Calculated properties

## La2OsCuSi4 in Amm2
SevenNet-0 (machine-learned potential) results
bulk modulus: 102 GPa

## Ta12FeOs3 in I4/mmm
MACE-MPA-0 (machine-learned potential) results
bulk modulus: 290 GPa

## BeGa2SiN4 in I-42m
PBEsol results
bulk modulus: 206 GPa

## C6H6N2OTe2 in P21
rVV10 results
bulk modulus: 17 GPa